Computed values

the Fe2IrAl3(110) surface [P4/mmm, tetragonal] (4.1-Å-thick slab) was studied in HSE06, where its calculated band gap equals 0.0 eV.